Ti5Ni5Ge6 [Pm, monoclinic] by HSE06 => D(E) averaged from about 0.4 eV below to about 0.4 eV above EF 0.421 states/eV per atom
MgZn6Te7 [R3m, rhombohedral], neutral native Te interstitial, 42 atoms per supercell by HSE06 => calculated largest Eg near the Fermi energy 2.207 eV, calculated HOMO-LUMO energy gap ΔEHL 2.207 eV
AlBAs2(100) surface [P-4m2, tetragonal], slab thickness = 9.1 Å by HSE06 => VBM depth below vacuum 5.06 eV
β-Ta2N by mBEEF => D(E) averaged from about 0.2 eV below to about 0.2 eV above EF 0.324 states/eV per atom
W2MoGe2Si4 [I4mm, tetragonal] by SevenNet-l3i5 (machine-learned potential) => mean atomic volume 14.3 Å³/atom
CaYS2 [P4/mmm, tetragonal] by HSE12s => calculated band gap 0.00 eV
CaPd4In2Sn [R-3m, rhombohedral] by r²SCAN => a 4.712 Å, lattice parameter c 23.02 Å
V2RhC(11-20) surface [R3m, rhombohedral], slab thickness = 7.1 Å by r²SCAN => D(E) averaged from about 0.2 eV below to about 0.2 eV above EF 0.906 states/eV per atom
TiCoAl5 [P4/mmm, tetragonal] by HLE17 => D(E) averaged from about 0.4 eV below to about 0.4 eV above EF 0.418 states/eV per atom
Sc3Cu4Si4 [C2/m, monoclinic] by LDA => D(E) averaged from about 0.4 eV below to about 0.4 eV above EF 0.267 states/eV per atom
A15 Ti3Ir [Pm-3n], Hf substituting for Ti, 1 in 24 by HSE06 (remark: doubtful: the cells may differ in a second way, such as a distortion that only some of them made, so their differences needn't come from the stated change) => D(E) averaged from about 0.4 eV below to about 0.4 eV above EF 0.821 states/eV per atom
ordered Mg0.8Zn0.2Ag(110) surface [P4/mmm, tetragonal], slab thickness = 9.2 Å by OFR2 (remark: doubtful: it includes the strain energy of another functional's geometry) => surface energy per unit area 0.95 J/m²